DFT results

According to OFR2, hexagonal Cu3GeMn2 [#194] (remark: not the ground state) has an E_f of 0.0 eV/atom.
At the r2SCAN level, cubic BEuPd3 [#221] shows an E_f of -0.5 eV/atom.
According to PET-OMat-S (machine-learned potential), rhombohedral C2HfN2Ti3 [#166] has an E_f of -1.3 eV/atom.
According to r2SCAN, rhombohedral MnPd2Sc4Zn [#166] has an E_f of -0.5 eV/atom.